Computed values

PBEsol+D3 predicts that ordered AlP$_{0.5}$As$_{0.25}$Sb$_{0.25}$ (space group R3m) has a cell volume per atom of 23 Å³/atom.
rev-vdW-DF2 predicts that Na2MoO4 (space group Fd-3m) has an electron band mass of 4.43 mₑ.
PBE predicts that NiIn$_4$ (space group Ccce) has a cell volume per atom of 24 Å³/atom.
r2SCAN gives PbSnSTe (space group Pmmn) (remark: without LO-TO splitting) a highest Γ-point phonon frequency of 168 1/cm.